- tetragonal CuAuAgPSe$_4$ (space group No. 82): DFT (LDA) (remark: doubtful: the cell and its end members may not have kept one structure) energy of mixing from Ag2CuPSe4 and Au2CuPSe4 in the I-4 structure -0.056 meV/atom